When sodium on the calcium site (NaCa) in BaCa2MgSi2O8 (P-3) (substituted fraction x = 1/6) is calculated with PBEsol+SOC, the net spin magnetisation per cell is 0.999 Bohr magnetons, the maximum local spin moment is 0.175 Bohr magnetons and the magnitude of the largest atomic orbital magnetic moment is 0.011 Bohr magnetons.